{"formula": "BaNaAgSnSe4", "sg": "C2", "xc": "PBE", "lowest optical phonon at the zone centre (negative if imaginary) [cm⁻¹]": 30.09}